{"compound": "Zn2HgCdS4", "space_group": "Cm", "method": "DFT-PBEsol", "shear sound speed (polycrystalline) [km/s]": 2.073, "Debye characteristic temperature from elastic data [K]": 247.7}
{"compound": "Zn4Se3SF4", "space_group": "P1", "method": "DFT-PBEsol", "shear sound speed (polycrystalline) [km/s]": 1.520, "Debye characteristic temperature from elastic data [K]": 183.1}
{"compound": "Al4PAs2Sb", "space_group": "R3m", "method": "DFT-PBEsol", "shear sound speed (polycrystalline) [km/s]": 3.220, "Debye characteristic temperature from elastic data [K]": 371.5}
{"compound": "Ge2Sn2Si3C", "space_group": "Amm2", "method": "PET-MAD-S 1.6 (machine-learned potential)", "shear sound speed (polycrystalline) [km/s]": 3.034, "Debye characteristic temperature from elastic data [K]": 361.6}
{"compound": "Ca2BiInS5", "space_group": "Cmc21", "method": "DFT-PBEsol", "shear sound speed (polycrystalline) [km/s]": 2.233, "Debye characteristic temperature from elastic data [K]": 262.6}
{"compound": "Tl2CaCl4", "space_group": "C2/m", "method": "DFT-PBEsol", "shear sound speed (polycrystalline) [km/s]": 1.311, "Debye characteristic temperature from elastic data [K]": 140.6}
{"compound": "AuAgPt2", "space_group": "P2/m", "method": "DFT (LDA)", "shear sound speed (polycrystalline) [km/s]": 1.854, "Debye characteristic temperature from elastic data [K]": 250.2}
{"compound": "Ga2InCd3Sb3S3", "space_group": "Cm", "method": "DFT-PBEsol", "shear sound speed (polycrystalline) [km/s]": 2.059, "Debye characteristic temperature from elastic data [K]": 226.9}
{"compound": "Cd2SiGeP2Bi2", "space_group": "C2", "method": "DFT-PBEsol", "shear sound speed (polycrystalline) [km/s]": 1.807, "Debye characteristic temperature from elastic data [K]": 201.7}
{"compound": "InGa2NAs2", "space_group": "Imm2", "method": "DFT-PBEsol", "shear sound speed (polycrystalline) [km/s]": 2.624, "Debye characteristic temperature from elastic data [K]": 321.9}
{"compound": "Ga2Mn2YC", "space_group": "P4/mmm", "method": "HISS", "shear sound speed (polycrystalline) [km/s]": 3.314, "Debye characteristic temperature from elastic data [K]": 436.4}
{"compound": "MgCs2I3Cl", "space_group": "Immm", "method": "PET-OMAD-S (machine-learned potential)", "shear sound speed (polycrystalline) [km/s]": 1.289, "Debye characteristic temperature from elastic data [K]": 125.4}
{"compound": "Sc2Cu3RhSi4", "space_group": "C222", "method": "PET-OMat-S (machine-learned potential)", "shear sound speed (polycrystalline) [km/s]": 3.147, "Debye characteristic temperature from elastic data [K]": 425.6}
{"compound": "CaSrBa2Te4", "space_group": "I4/mmm", "method": "PET-OMat-S+D3(BJ) (machine-learned potential)", "shear sound speed (polycrystalline) [km/s]": 2.003, "Debye characteristic temperature from elastic data [K]": 195.9}
{"compound": "RhCoTa10", "space_group": "I4/mmm", "method": "PET-OMat-S (machine-learned potential)", "shear sound speed (polycrystalline) [km/s]": 1.804, "Debye characteristic temperature from elastic data [K]": 234.6}
{"compound": "CaF2", "space_group": "Pnma", "observed": "CaF2 (Fm-3m): transverse speed of sound = 3.67 km/s (295.5 K, Hill average of single-crystal constants), Debye temperature = 474 K (from Debye-type fit to thermal expansion)", "method": "DFT (r2SCAN)", "shear sound speed (polycrystalline) [km/s]": 3.222, "Debye characteristic temperature from elastic data [K]": 464.8}
{"compound": "Ga3Y6Mg2Si", "space_group": "I4mm", "method": "PET-OMAD-S (machine-learned potential)", "shear sound speed (polycrystalline) [km/s]": 2.293, "Debye characteristic temperature from elastic data [K]": 267.8}
{"compound": "BiLi9Sb2", "space_group": "Immm", "method": "PET-OMAD-S (machine-learned potential)", "shear sound speed (polycrystalline) [km/s]": 2.291, "Debye characteristic temperature from elastic data [K]": 290.8}
{"compound": "Al4GaSb5", "space_group": "I-4m2", "method": "DFT-PBEsol", "shear sound speed (polycrystalline) [km/s]": 2.561, "Debye characteristic temperature from elastic data [K]": 275.8}
{"compound": "V2Al3Fe6Si", "space_group": "Cmmm", "method": "DFT-PBEsol", "shear sound speed (polycrystalline) [km/s]": 4.539, "Debye characteristic temperature from elastic data [K]": 672.9}
{"compound": "In2Ga2As3Sb", "space_group": "Fmm2", "method": "DFT-PBEsol", "shear sound speed (polycrystalline) [km/s]": 2.324, "Debye characteristic temperature from elastic data [K]": 257.5}
{"compound": "AlGa3P2As2", "space_group": "Cmm2", "method": "DFT (r2SCAN)", "shear sound speed (polycrystalline) [km/s]": 3.472, "Debye characteristic temperature from elastic data [K]": 411.9}
{"compound": "CdMg2Ba3O6", "space_group": "C2", "method": "DFT-PBEsol", "shear sound speed (polycrystalline) [km/s]": 2.471, "Debye characteristic temperature from elastic data [K]": 317.9}
{"compound": "Sn2Ge3", "space_group": "Imma", "method": "DFT-PBEsol", "shear sound speed (polycrystalline) [km/s]": 2.339, "Debye characteristic temperature from elastic data [K]": 256.6}
{"compound": "Rb2AuAs", "space_group": "Cmcm", "method": "DFT-PBEsol", "shear sound speed (polycrystalline) [km/s]": 1.203, "Debye characteristic temperature from elastic data [K]": 126.6}